Calculated properties

We ran ωB97M-V//ωB97X-D3(BJ) on the gas-phase dissociative ionization e⁻ + SiH2(NEt2) → SiH2 + NEt2⁺ (rearranged) + 2 e⁻ (remark: not checked against measurements) and found that its thermochemical onset at 0 K is 7.90 eV.